Compound  Space group  experimental value  Functional  Result
Cu3Te3Y  Pnnm, orthorhombic  -  r2SCAN meta-GGA  Te 5p-band center vs. VBM (occupied states) -3.62 eV
AgCaSnTe3  P21/m, monoclinic  -  r2SCAN+rVV10  Drude plasma frequency 2.13 eV; Fermi-surface rms average of v_F 3.41 ×10⁵ m/s; ρλ 39.9 ×10⁻¹⁶ Ω m²; ħω_p,min 1.23 eV; maximum plasma frequency 3.15 eV; ρλ product along the best axis 19.2 ×10⁻¹⁶ Ω m²
Ag2AlZn2  C2/c, monoclinic  -  r2SCAN meta-GGA  ΔH_f -0.03 eV atom⁻¹
Ba2MgNbO6  Fm-3m, cubic  -  r2SCAN meta-GGA  Drude plasma frequency 1.79 eV; Fermi-surface rms average of v_F 1.93 ×10⁵ m/s; ρλ 30.6 ×10⁻¹⁶ Ω m²; transport spin polarization P_t -100 %
Cr4MgS8  R3m, rhombohedral  -  r2SCAN meta-GGA  rigidity modulus 34.1 GPa; Young's modulus of elasticity 86.1 GPa; Poisson's ratio σ 0.26; ρ 3.41 g/cm³; bulk modulus under hydrostatic loading 60.5 GPa; universal anisotropy index A^U 0.14
rutile-type vanadium difluoride  -  density 3960 kg/m³ (tetragonal)  r2SCAN+U  rigidity modulus 29.4 GPa; Young's modulus of elasticity 80.8 GPa; Poisson's ratio σ 0.37; ρ 3.94 g/cm³; bulk modulus under hydrostatic loading 105 GPa; universal anisotropy index A^U 5.2
Hf2NaTe4  P2/m, monoclinic  -  r2SCAN+rVV10  ρλ figure of merit along the worst transport axis 431 ×10⁻¹⁶ Ω m²
Fe5O12Ti3  P1, triclinic  -  r2SCAN+U  magnetic polarization J 0.22 T
MnSb3(PO4)6  P1  -  r2SCAN+U shifted to the HSE06 gap  optical absorption edge at 1 μm⁻¹ (direct transitions only) 4.44 eV; calculated E_onset − E_g 1.27 eV; optical absorption edge at 10 μm⁻¹ (direct transitions only) 5.09 eV; α at 589 nm (direct transitions only) 0.00 per μm; limiting efficiency of a 0.5-micrometre-thick solar cell based on the direct absorption spectrum 0.1 %
Rb2AuI8  C2/m  -  r2SCAN+rVV10  N(E_F) 0.15 per eV per atom
C8H5BrN4  P21/c, monoclinic  -  r2SCAN+rVV10  ΔH_f 0.09 eV atom⁻¹
ScMn3Rh4  Im-3m  -  r2SCAN + spin-orbit coupling  m_L(Mn) with spins along the a direction 0.013 Bohr magnetons; m_L(Rh) with spins along the a direction 0.008 Bohr magnetons